DFT results

MgSnAt4, neutral vacant astatine site (next to 1 Mg and 2 Sn) in a sheet, 36-atom cell
functional: PBEsol
ionization potential (IP): 4.30 eV

Ga4AlSb5 (space group I-4m2), (100) surface, 8.7 Å film
functional: LDA
ionization potential (IP): 4.75 eV

BaAs3 (space group P21/c, no. 14), (100) surface, 12.9 Å film
functional: PBEsol
ionization potential (IP): 3.73 eV

titania, film, in (001) orientation,, about 7 Å thick, with Hf for the outermost Ti
functional: PBEsol
ionization potential (IP): 4.65 eV

MgSnSi2O6 (space group R3, no. 146), isolated sheet, 1 layer
functional: HSE06+D3
remark: doubtful
ionization potential (IP): 5.22 eV

Ag2ZrCl6 (space group R-3, no. 148), (10-11) surface, 10.9 Å film
functional: PBEsol
ionization potential (IP): 6.80 eV

BaBF5 (space group Pmn21, no. 31), (100) surface, 7.4 Å film
functional: PBEsol
ionization potential (IP): 7.92 eV

LaRu2AlO6 (space group Pmn21, no. 31), (010) surface, 11.1 Å film
functional: HSE06
ionization potential (IP): 3.82 eV

Zr2Sn2S7Se (space group Pm), sheet, 1 layer
functional: r²SCAN+D3(BJ)
ionization potential (IP): 6.83 eV

cadmium cyanamide (space group I-42d, no. 122), (110) surface, 3.4 Å film
functional: LDA
ionization potential (IP): 5.76 eV

ordered In0.5Al0.5As0.5Sb0.5 (space group Pmn21, no. 31), (100) surface, 6.5 Å film
functional: HSE06
ionization potential (IP): 5.56 eV

strontium hexafluorotitanate, film, in (110) orientation,, about 9 Å thick (on the ordered crystal's own axes)
functional: PBEsol
ionization potential (IP): 7.94 eV

ordered Cd0.4Hg0.2Zn0.4Se (space group R3m, no. 160), (11-20) surface, 4.2 Å film
functional: r2SCAN
ionization potential (IP): 5.95 eV

Be2ZnSe3 (space group Cc, no. 9), (010) surface, 16.9 Å film
functional: PBEsol
ionization potential (IP): 5.79 eV

Mg2VI6 (space group C2/m), sheet, 1 layer
functional: rVV10
ionization potential (IP): 4.92 eV

RhAl3S6 (space group R-3), (11-20) surface, 6.0 Å film
functional: r²SCAN+D3(BJ)-ATM
ionization potential (IP): 6.14 eV

CsVCl6 (space group C2/m, no. 12), (010) surface, 6.9 Å film
functional: WC
ionization potential (IP): 6.82 eV

Zn2GaNO2 (space group Cmc21, no. 36), (100) surface, 9.6 Å film
functional: r²SCAN+D4
ionization potential (IP): 5.73 eV

CsAuC2 (space group P4/mmm, no. 123), (110) surface, 13.4 Å film
functional: r2SCAN
ionization potential (IP): 4.53 eV

NbSeSI2 (space group P-1, no. 2), isolated sheet, 1 layer
functional: optB88-vdW
ionization potential (IP): 5.43 eV

ordered Ge0.4Si0.6 (space group C2/c, no. 15), (100) surface, 8.7 Å film, hydrogen-capped
functional: HSE06
ionization potential (IP): 5.39 eV

Li2RaSiS4 (space group I-42m, no. 121), (100) surface, 16.5 Å film
functional: PBEsol
ionization potential (IP): 5.91 eV

LaTl5Te4 (space group C2/m, no. 12), (010) surface, 9.2 Å film
functional: HSE06
ionization potential (IP): 4.67 eV

UBi2O6 (space group P-3m1, no. 164), (11-20) surface, 7.7 Å film
functional: PBEsol
ionization potential (IP): 5.40 eV

ZnBr2, sheet
functional: PBEsol
ionization potential (IP): 6.88 eV

NaBC (space group P63/mmc, no. 194), (11-20) surface, 7.0 Å film
functional: LDA
ionization potential (IP): 3.31 eV

Hg3ZnSe2Te2 (space group R3m), (11-20) surface, 8.8 Å film
functional: HISS
ionization potential (IP): 5.88 eV

Ba2GeNAs (space group P21/m, no. 11), (010) surface, 6.3 Å film
functional: optPBE-vdW
ionization potential (IP): 3.06 eV

ordered MgSe0.5Te0.5 (space group P4/mmm, no. 123), (110) surface, 14.3 Å film
functional: HSEsol
ionization potential (IP): 5.65 eV

strontium nickelate (space group Pnma, no. 62), (001) surface, 5.3 Å film
functional: PBEsol
ionization potential (IP): 5.16 eV

RaAs2O6 (space group P-31m, no. 162), (10-11) surface, 10.4 Å film
functional: optB86b-vdW
ionization potential (IP): 6.70 eV

TlO3Cl (space group R3m), (11-20) surface, 8.9 Å film
functional: LDA
ionization potential (IP): 6.88 eV